DFT results

r2SCAN with HSE06 band edges run on Ruddlesden–Popper Ba₃O₇Zr₂, Al on the Zr site (Al_Zr) (remark: further charges may be stable) finished: unpaired-spin count for q = 0 = 1, unpaired-spin count for q = -1 = 0.00